{"formula": "MgBe3S3Se", "sg": "Pmm2, no. 25", "xc": "HSE06 hybrid DFT", "energy of formation [eV per atom]": -1.16}
{"formula": "Na9PTe3", "sg": "Pm-3m, no. 221", "xc": "DD-RSH-CAM", "computed smallest direct gap [eV]": 1.832}